First-principles data

2H-ZnSe (10-10), outermost layer ZnSe, subsurface ZnSe / r²SCAN / outward displacement of the outermost Zn atoms relative to the slab centre -0.57 Å / outward displacement of the outermost Se atoms relative to the slab centre 0.17 Å
Ta2VC2 (001) (C2/m), outermost layer V, subsurface TaC / r²SCAN / outward displacement of the outermost V atoms relative to the slab centre -0.15 Å
SrSi7N10 (010) (Pc), outermost layer N, subsurface Sr, 2 Si and 2 N / r²SCAN / outward displacement of the outermost N atoms relative to the slab centre -0.02 Å
Sc3Se4 (201) (Cmmm), outermost layer Sc3Se4, subsurface Sc3Se4 / r²SCAN / outward displacement of the outermost Sc atoms relative to the slab centre -0.18 Å
Ni3Pd2 (R-3m), (10-11) surface, ending in half a plane of Ni over Pd, Ni and Ni / r²SCAN / outward displacement of the outermost Ni atoms relative to the slab centre -0.55 Å
LaAuBi2 (100) (P4/nmm), outermost layer LaAuBi2, subsurface LaAuBi2 / r²SCAN+rVV10 / outward displacement of the outermost La atoms relative to the slab centre -0.22 Å / outward displacement of the outermost Au atoms relative to the slab centre -0.21 Å
C24H22Na2O12P4 (001) (P-1), outermost layer Na, subsurface O / r²SCAN+rVV10 / outward displacement of the outermost Na atoms relative to the slab centre -0.40 Å
Ba3Ru2O7 (I4/mmm), (101) surface, ending in half a plane of Ba over O, Ba and O / r²SCAN / outward displacement of the outermost Ba atoms relative to the slab centre -0.17 Å
ZrTa2C3 (Immm), (001) surface, ending in half a plane of ZrC over TaC / r²SCAN / outward displacement of the outermost Zr atoms relative to the slab centre -0.16 Å / outward displacement of the outermost C atoms relative to the slab centre -0.20 Å
Ca2CrN3 (P-1), (110) surface, ending in Ca over N / r²SCAN / outward displacement of the outermost Ca atoms relative to the slab centre -0.19 Å
α-NbO2 (100), outermost layer O, subsurface O and Nb / r²SCAN / outward displacement of the outermost O atoms relative to the slab centre -0.20 Å
SrYAgSe3 (Cmcm), (001) surface, ending in half a plane of SrAgSe over Se / r²SCAN+rVV10 / outward displacement of the outermost Sr atoms relative to the slab centre -0.65 Å / outward displacement of the outermost Se atoms relative to the slab centre 0.15 Å / outward displacement of the outermost Ag atoms relative to the slab centre -0.12 Å
Sn3WO6 (001) (C2/c), outermost layer O, subsurface Sn / r²SCAN+rVV10 / outward displacement of the outermost O atoms relative to the slab centre -0.01 Å
GdTaO4 (P2/c), (11-1) surface, ending in O over 2 O / r²SCAN / outward displacement of the outermost O atoms relative to the slab centre 0.08 Å
BaAuGa (P213), (110) surface, ending in Ba over BaAuGa / r²SCAN / outward displacement of the outermost Ba atoms relative to the slab centre -0.25 Å
CuAu-type NbIr (001), outermost layer a half-occupied layer of Ir, subsurface Nb / r²SCAN / outward displacement of the outermost Ir atoms relative to the slab centre -0.20 Å